compound	symmetry	system	method	remark	result
CTe2 (carbon ditelluride)	Pbcn, no. 60	at p = 0.5 GPa	PET-MAD-S 1.6+D3(BJ) (machine-learned potential)	doubtful: it relaxed to a cell whose proportions differ from the given one's by over 8%; without LO-TO splitting	highest Γ-point phonon frequency 1074 1/cm
NbGe2 (niobium digermanide)	Pnma, no. 62	-	MACE-MPA-0 (machine-learned potential)	-	min. optical phonon freq. at Γ (imag. as negative) 93.24 1/cm